crystal & symmetry & functional & result \\
\hline
monoclinic Y2CeK3S6 & No. 12 & r2SCAN+rVV10 & ΔE to next VB (same spin) 2.02 eV; depth of the opposite-spin valence-band top below the VBM 1.99 eV \\
AmBrF & P4/nmm & r²SCAN & ΔE to next VB (same spin) 0.00 eV \\
triclinic IrAgSr2O6 & No. 2 & r²SCAN & ΔE to next VB (same spin) 0.01 eV \\
monoclinic VZrO4 & No. 14 & r2SCAN+U & ΔE to next VB (same spin) 0.00 eV \\
tetragonal CmTe2O5Br & No. 139 & r2SCAN+rVV10 & ΔE to next VB (same spin) 0.00 eV \\
monoclinic PaNi2YO6 & No. 14 & r2SCAN+U & ΔE to next VB (same spin) 0.00 eV \\
monoclinic SrMnAs2O8 & No. 12 & r2SCAN+U & ΔE to next VB (same spin) 0.05 eV \\
triclinic PuRbGe2Br8 & No. 2 & r2SCAN+rVV10 & ΔE to next VB (same spin) 0.13 eV; depth of the opposite-spin valence-band top below the VBM 0.93 eV \\
tetragonal SnCrMnO6 & No. 102 & r2SCAN+U & ΔE to next VB (same spin) 0.00 eV \\
RbBaNpS4 & I4mm & r2SCAN+rVV10 & ΔE to next VB (same spin) 0.37 eV \\
cubic PuInF6 & No. 225 & r²SCAN & ΔE to next VB (same spin) 0.23 eV \\
orthorhombic Pu2KCl7 & No. 65 & r2SCAN+rVV10 & ΔE to next VB (same spin) 0.00 eV \\
monoclinic Ta2FeBa3O9 & No. 12 & r2SCAN+U & ΔE to next VB (same spin) 1.27 eV \\
cubic MnHgCs2Cl6 & No. 225 & r2SCAN+U+rVV10 & ΔE to next VB (same spin) 0.65 eV \\
orthorhombic PuCsTeO6 & No. 74 & r²SCAN & ΔE to next VB (same spin) 0.04 eV \\
trigonal AmSiBO5 & No. 144 & r²SCAN & ΔE to next VB (same spin) 0.00 eV; depth of the opposite-spin valence-band top below the VBM 1.70 eV \\